DFT results

* bare Ru(0001) slab, reaction MoO2(acac)2 → C10H13MoO6* + H* (by C-H scission; MoO2(acac)2 = bis(acetylacetonato)dioxomolybdenum), 1.57 nm² cell, gas at 10 Pa: transition-state theory on optB88-vdW//r2SCAN+rVV10 (remark: r2SCAN+rVV10 missed its lab check on sticking probabilities; a bond of the adsorbed molecule is much longer than in the gas; a structure isn't fully relaxed) log10 of the net rate per site in s⁻¹ at 150 °C, ignoring competing reactions 4.2, log10 of the net rate per site in s⁻¹ at 250 °C, ignoring competing reactions 4.1, log10 of the net rate per site in s⁻¹ at 350 °C, ignoring competing reactions 4.1, log10 of the net rate per site in s⁻¹ at 450 °C, ignoring competing reactions 4.0
* low-cristobalite SiO2(101) carrying 4.9 single (non-geminal) silanols per nm², reaction O-H* + Hf(MeCp)2Me(OMe) → O-Hf(MeCp)2Me* + MeOH (Hf(MeCp)2Me(OMe) = methoxo(methyl)bis(methylcyclopentadienyl)hafnium), 1.63 nm² cell, gas at 10 Pa: transition-state theory on ωB97M-V//r2SCAN+rVV10 (remark: r2SCAN+rVV10 missed its lab check on sticking probabilities) log10 of the net rate per site in s⁻¹ at 150 °C, ignoring competing reactions 3.9, log10 of the net rate per site in s⁻¹ at 250 °C, ignoring competing reactions 2.6, log10 of the net rate per site in s⁻¹ at 350 °C, ignoring competing reactions 1.5, log10 of the net rate per site in s⁻¹ at 450 °C, ignoring competing reactions 0.6
* pristine (100) surface of TiN, reaction Hf(OtBu)4 → C16H35HfO4* + H* (by C-H scission, with the H going to the surface's N; Hf(OtBu)4 = tetrakis(tert-butoxo)hafnium), 1.78 nm² cell: r2SCAN+rVV10 (remark: this method missed its lab check on barriers) activation energy Ea referenced to the adsorbed state 1.33 eV, apparent activation energy relative to the separated reactants -2.39 eV
* a-Al2O3 slab with 7.2 surface OH per nm², reaction C4H11O3Si* + H2 → Si(nBu)(OH)3 + H* at a full inhibitor layer of butyltrihydroxysilane (bound by Si(nBu)(OH)3 + OH* → SiC4H11O3* + H2O; 3.6 per nm²), 1.11 nm² cell, gas at 10 Pa: transition-state theory on r2SCAN+rVV10 (remark: this method missed its lab check on layers' densities and losses; one patch of a glass that a learned potential made; the slab has a lower form) log10 of the net rate per site in s⁻¹ at 150 °C, ignoring competing reactions -25.3, log10 of the net rate per site in s⁻¹ at 250 °C, ignoring competing reactions -19.7, log10 of the net rate per site in s⁻¹ at 350 °C, ignoring competing reactions -16.2, log10 of the net rate per site in s⁻¹ at 450 °C, ignoring competing reactions -13.8